DFT results

compound	space group	system	method	remark	γ_surf [J m⁻²]
Nb2O5	Pmmn	(010) surface, 6.4 Å film	LDA	-	0.89
tetragonal Mg₂CaSn₂S₅ (100)	#139	6.0-Å-thick slab	PW91	doubtful: it includes the strain energy of another functional's geometry	0.76
rhombohedral InAlN₂ (112̄0)	#166	4.6-Å-thick slab	PBEsol	-	2.22
trigonal LaYO₃ (112̄0)	#156	3.8-Å-thick slab	PBE	doubtful: it includes the strain energy of another functional's geometry	0.89